Calculated properties

formula & case & method & remark & result \\
\hline
α-cristobalite SiO2(101) with 4.9 single silanols per nm² & reaction O-Co(iPr-amd)* + NH3 → O-Co(NH2)* + HiPr-amd (co-reactant's ligand exchange; following O-H* + Co(iPr-amd)2 → O-Co(iPr-amd)* + HiPr-amd; the grafted Co is bonded to one O and one OH of the surface; iPr-amd = N,N'-diisopropylacetamidinato), 1.63 nm² cell & transition-state theory on ωB97M-V//r2SCAN+rVV10 & r2SCAN+rVV10 missed its lab check on barriers; a barrierless path may exist; the products lie above the transition state; the reference surface isn't in its lowest form; the reference surface relaxed to a lower form & log10 of the reaction rate per free site in s⁻¹ from the gas at 1 Torr and 200 °C 3.7; log10 of the reaction rate per free site in s⁻¹ from the gas at 1 Torr and 300 °C 3.4; log10 of the reaction rate per free site in s⁻¹ from the gas at 1 Torr and 400 °C 3.2; log10 of the rate constant in s⁻¹ from the adsorbed state at 100 °C 3.7; log10 of the rate constant in s⁻¹ from the adsorbed state at 200 °C 5.6; log10 of the rate constant in s⁻¹ from the adsorbed state at 300 °C 6.8 \\
Cl/Ge(001)-(2×1), Cl-covered everywhere but the reaction site & reaction Si3H8(g) → SiH(SiH3)2* + H* (dissociative adsorption) at the two atoms of one dimer (bare Ge and bare Ge), surface cell area 2.56 nm² & transition-state theory on rev-vdW-DF2//r2SCAN+rVV10 & r2SCAN+rVV10 missed its lab check on barriers & log10 of the reaction rate per free site in s⁻¹ from the gas at 1 Torr and 300 °C 1.6; log10 of the reaction rate per free site in s⁻¹ from the gas at 1 Torr and 400 °C 1.5; log10 of the reaction rate per free site in s⁻¹ from the gas at 1 Torr and 500 °C 1.4; log10 of the rate constant in s⁻¹ from the adsorbed state at 300 °C 7.4; log10 of the rate constant in s⁻¹ from the adsorbed state at 400 °C 8.2; log10 of the rate constant in s⁻¹ from the adsorbed state at 500 °C 8.8 \\
Si(111):H (1 H per top Si) & etch step (*Si)3Si(OCH3) + HCl(g) → (*Si)2SiCl(OCH3) + *SiH (HCl breaking the Si-Si back bond), 1.15 nm² supercell & transition-state theory on HSE06-D3(BJ)//r2SCAN+rVV10 & r2SCAN+rVV10 missed its lab check on barriers & log10 of the reaction rate per free site in s⁻¹ from the gas phase at 1 Torr and 25 °C -23.3; log10 of the reaction rate per free site in s⁻¹ from the gas phase at 1 Torr and 250 °C -12.1; log10 of the reaction rate per free site in s⁻¹ from the gas phase at 1 Torr and 600 °C -6.0; log10 of the rate constant in s⁻¹ for reaction from the adsorbed state at 25 °C -19.2; log10 of the rate constant in s⁻¹ for reaction from the adsorbed state at 250 °C -5.6; log10 of the rate constant in s⁻¹ for reaction from the adsorbed state at 600 °C 1.6 \\